{"formula": "Zn3SeTe2", "sg": "Cc", "xc": "r2SCAN meta-GGA", "CBM effective mass [m_e]": 0.11}
{"formula": "IrRhCdPb", "sg": "#216", "xc": "HSE06 hybrid DFT", "softest optical mode frequency at q = 0 (negative if unstable) [cm⁻¹]": 107.7}
{"formula": "RuRh₃Ga₄", "sg": "#123", "xc": "AM05", "average volume per atom [Å^3/atom]": 13.3}
{"formula": "CoIr₃Sb₄Te₄", "sg": "#146", "case": "under biaxial strain of -2.4% in the (0001) plane", "xc": "DFT (PBEsol)", "softest optical mode frequency at q = 0 (negative if unstable) [cm⁻¹]": 88.58}